With r2SCAN meta-GGA, we obtain for a (221)-oriented surface of LaFe3Al2 intermetallic (Cmmm) a work function Φ of 3.55 eV.
With r2SCAN meta-GGA, we obtain for KMo3Te3 (P63/m) a crystallographic density Dx of 6.15 g/cm3, a decomposition energy (negative if stable) of -68 meV per atom and an energy of cohesion of 4.10 eV atom⁻¹.
Calculations on LaNiAs (P63/mmc) with r²SCAN+rVV10 yield a cell volume per atom of 20.3 Å³ per atom.
With r²SCAN0, we obtain for O28Si7TiY8 (Cm) (no spin) a cell volume per atom of 13.1 Å³ per atom.
Calculations on the (010) surface of K2CuCl5 (Pnma) with r²SCAN+rVV10 (remark: may be polar) yield a γ_surf of 0.26 J/m2.
With r2SCAN meta-GGA, we obtain for a neutral Pd vacancy in half-Heusler ScPdSb (F-43m) (Pd-rich) a formation enthalpy of 1.73 eV.
With r2SCAN meta-GGA, we obtain for a (101)-oriented surface of zirconium germanide Zr2Ge (I4/mcm) a γ_surf of 1.96 J/m2.
Calculations on Cu4GeP8 (I4_1/a) with derived from HSE06, and from the study of doping limits (r²SCAN+rVV10, against HSE06's band edges) yield a doping-limit window width of 1.09 eV.